{"formula": "diffusion of the Si self-interstitial along the (112)[1-10] symmetric tilt grain boundary in C11b WSi2", "xc": "r2SCAN meta-GGA", "remark": "not checked against measurements", "defect segregation energy with respect to bulk WSi2 (negative = bound) [eV]": -4.26}
{"formula": "Ga-Zn-O in the amorphous phase (Ga:Zn at. ratio 5:1)", "case": "Ga atom (neighbours O at 1.84, 1.86, 1.86 and 1.86 Å; nearest metal Ga at 2.75 Å; 4.21 Å from the defect) at an O vacancy with one H 2.3 Å away (charge 0; as H on metal; the missing O was bonded to 3 Ga; the metals nearest to the vacant site are Ga at 1.6 Å, Ga at 1.7 Å, Ga at 1.9 Å, Zn at 3.2 Å and Ga at 3.3 Å)", "xc": "HSE06 on r2SCAN geometries", "remark": "not checked against measurements; a learned potential made the glass; this method's Ga and In couplings were 30 to 70% too small in two measured radicals; the isotropic part lacks core polarization; this form is never the stable one in HSE06", "isotropic hyperfine coupling a_iso of gallium-69 [MHz]": 62.6, "smallest-magnitude ⁶⁹Ga A-tensor principal value [MHz]": 60.4, "⁶⁹Ga hyperfine principal value (intermediate in magnitude) [MHz]": 60.5, "principal value of A(⁶⁹Ga) with the largest magnitude [MHz]": 67.0}
{"formula": "splitting of surface-bound cyclo[C(CO)CHCHCHCH] into the adsorbed fragments cyclo[CCHCHCHCH] and CO on rhodium (100)", "xc": "r2SCAN+rVV10//rev-vdW-DF2", "remark": "the same calculation in rev-vdW-DF2 missed its lab check", "intrinsic activation energy of the surface step, from the adsorbed reactant [eV]": 0.79, "transition-state energy relative to the gas-phase reactant [eV]": -3.63}
{"formula": "InP", "sg": "No. 216", "case": "P vacancy at the In core of the Lomer dislocation, Burgers vector 1/2⟨110⟩, line along ⟨110⟩, glide plane (001), core structure: 5/7 ring, one defect per 16.7 Å of line", "xc": "HSE06 on r2SCAN geometries", "remark": "the same calculation in r2SCAN missed its lab check in Si; includes the potential of a charged line, which depends on the cell; the crystal between the cell's cores is strongly sheared", "defect–dislocation binding energy for q = +1, positive for attraction [eV]": 2.05}
{"formula": "short-circuited CoSi2(001)/HfO2(001)/CoSi2(001) capacitor with a ferroelectric Pca2_1 film and Co-terminated electrodes", "case": "8 cation planes thick, fluorite-type CoSi2 strained to fit the film, abrupt single-domain model, polarization counted from cubic fluorite", "xc": "RPBE on r2SCAN+rVV10 geometries", "remark": "not checked against measurements; the electrode is strained by up to 5.6%", "electric field across the film thickness (negative when opposing the polarisation) [MV/cm]": 8.9}
{"formula": "pre-reaction complex of the gas-phase ligand exchange Al(CH3)2Cl + TiCl4 → Al(CH3)Cl2 + Ti(CH3)Cl3", "case": "singlet", "xc": "r2SCAN-D4//ωB97X-D3(BJ)", "remark": "not checked against measurements", "H_rel (298 K, separated reactants as zero) [kJ mol⁻¹]": -48.5}
{"formula": "MgO", "sg": "Fm-3m", "case": "Rh on Mg's site, charge -1, spin 1, about Oh symmetry, nucleus: O with 5 Mg at 1.97 to 2.09 Å and 1 Rh at 2.28 Å, 2.28 Å from the atom with the most spin, mean of 6 alike", "xc": "r2SCAN on HSE06 geometries", "remark": "in a test radical the isotropic part was over 25% off the all-electron value", "isotropic part of the ¹⁷O hyperfine tensor [MHz]": -32.1, "uniaxial hyperfine constant b of the oxygen-17 nucleus (A∥ = a + 2b) [MHz]": -5.59}
{"formula": "the gas-phase ligand exchange Zr(C2H5)Cl3 + Zn(C2H5)2 → Zr(C2H5)2Cl2 + Zn(C2H5)Cl", "xc": "PBE0-D3(BJ) on a saddle from the learned potential OrbMol-v2", "remark": "not checked against measurements; DFT didn't confirm this saddle", "singlet TS electronic energy with respect to the isolated reactants [kJ mol⁻¹]": -20.2}
{"formula": "In-Zn-O in the amorphous phase (In:Zn at. ratio 1:5)", "case": "O atom (bonded to 4 Zn; 3.17 Å from the defect) at an O vacancy holding one H (charge -1; as H on metal; the missing O was bonded to 4 Zn; nearest metals Zn at 1.7 Å, Zn at 1.8 Å, Zn at 1.9 Å, Zn at 2.1 Å and Zn at 3.2 Å)", "xc": "r2SCAN meta-GGA", "remark": "not checked against measurements; a learned potential made the glass; it may ionize in a larger cell; metals trap two of the electrons, and in HSE06 such forms are almost never as stable as charge +1; without the cell's charged background, about 0.2 eV higher per unit of positive charge; with the core hole its sign may differ", "initial-state chemical shift of the O 1s binding energy from its mean in the defect-free film [eV]": 0.32, "initial-state O 1s core-level binding energy shift relative to the same atom in the defect-free structure [eV]": 0.01}
{"formula": "amorphous In-Ga-Zn-O (In:Ga:Zn = 2:1:2)", "case": "Ga atom (bonded to 4 O; to 5 O without the defect; 3.55 Å from the defect) at an O vacancy (charge +2; the missing O was bonded to 2 In and 1 Zn; nearest metals In at 1.7 Å, In at 2.4 Å, Zn at 2.8 Å, Ga at 3.1 Å and Zn at 3.5 Å)", "xc": "r2SCAN meta-GGA", "remark": "not checked against measurements; a learned potential made the glass; without the cell's charged background, about 0.2 eV higher per unit of positive charge; with the core hole its sign may differ", "initial-state chemical shift of the Ga 1s binding energy from its mean in the defect-free film [eV]": 0.21, "initial-state Ga 1s core-level binding energy shift relative to the same atom in the defect-free structure [eV]": 0.11}
{"formula": "ferroelectric LiTaO3", "case": "Sr at the Li position (Sr_Li)", "xc": "r2SCAN meta-GGA", "remark": "this charge state isn't settled", "nearest-neighbor Sr-O distance (charge state 0) [Å]": 2.26, "displacement of Sr from the lattice site in charge state 0 [Å]": 0.45}
{"formula": "reaction Al(N(CH3)2)3* → Al(N(CH3)2)2* + N(CH3)2* on Al-terminated θ-CuAl2(001) precovered with 2.2 hfac per nm²", "case": "1.83 nm² cell, hfac: hexafluoroacetylacetonate", "xc": "harmonic transition-state theory on r2SCAN+rVV10//rev-vdW-DF2", "remark": "the same calculation in rev-vdW-DF2 missed its lab check on clean surfaces' barriers; the layer has a lower arrangement that the search missed; the surface itself rearranges; the layer rearranges into a higher form than its reference, and a lower one may exist; the search may have missed a lower arrangement of the layer; may be too fast, as any rise to the separated fragments isn't counted", "log10(s_r) at 300 °C, with s_r the reactive sticking coefficient without blocking by the layer": -9.4}
{"formula": "α-cristobalite SiO2(101) with a single-silanol density of 4.9 nm⁻²", "case": "band of the C-H stretch of CH2 bonded to C and N (the higher in wavenumber of 2 such; one mode per cell) at the reacting site after the step O-H* + SiMe3(NEt2) → O-SiMe2(NEt2)* + CH4, 1.6 nm² cell", "xc": "DFT (PBEsol)", "remark": "not checked against measurements; the product may have lower forms", "per-cell infrared absorption intensity for light polarized normal to the surface [km/mol]": 0.5}
{"formula": "the reaction Ru(Me-amd)2(CO)2* → Ru(Me-amd)(CO)2* + Me-amd* on Al-terminated RuAl(100) precovered with 2.5 CH3 per nm²", "case": "1.61 nm² cell, Me-amd: N,N'-dimethylacetamidinate", "xc": "harmonic transition-state theory on r2SCAN+rVV10//rev-vdW-DF2", "remark": "the same calculation in rev-vdW-DF2 missed its lab check on clean surfaces' barriers; the barrier may be far too high, as the path may not begin at the reactant's lowest pose; any barrier to entering the layer is left out; DFT didn't follow the whole path; may be too fast, as any rise to the separated fragments isn't counted", "log10(s_r) at 300 °C, with s_r the reactive sticking coefficient without blocking by the layer": 0.0}
{"formula": "surface reaction C2H5(a) → C2H4(a) + H(a) on the Si termination of HfSi(210) (unit cell axes b < c < a)", "xc": "harmonic transition-state theory on RPBE//rev-vdW-DF2", "log10 of the forward rate coefficient in s⁻¹ at 200 °C": 8.6, "log10 of the forward rate coefficient in s⁻¹ at 300 °C": 9.4, "log10 of the forward rate coefficient in s⁻¹ at 400 °C": 10.0, "log10 of the reverse reaction rate per site in s⁻¹ at unit coverages and 300 °C": 9.8}
{"formula": "dissociation of adsorbed N2 into 2 N adatoms on the Al-terminated Ni2Al3(10-11) surface", "xc": "harmonic transition-state theory on optB88-vdW//rev-vdW-DF2", "remark": "the same calculation in rev-vdW-DF2 missed its lab check on barriers", "log10 of the forward rate coefficient in s⁻¹ at 200 °C": 2.1, "log10 of the forward rate coefficient in s⁻¹ at 300 °C": 4.1, "log10 of the forward rate coefficient in s⁻¹ at 400 °C": 5.4, "log10 of the reverse reaction rate per site in s⁻¹ at unit coverages and 300 °C": -22.8, "log10 of the reaction probability per incident gas molecule at 300 °C": -1.2}